Simulation summary

- Ta₂O₅ in Cmmm, +1.5% uniaxial deformation along [100]: PBEsol distance from oxygen to the furthest atom in its first coordination sphere 2.180 Å, average strain perpendicular to the loading direction -0.421 %
- V2TaNbO8 in C2/m, +1.5% biaxial strain in the (100) plane: LDA distance from oxygen to the furthest atom in its first coordination sphere 2.007 Å, strain component in the direction normal to (100) -2.031 %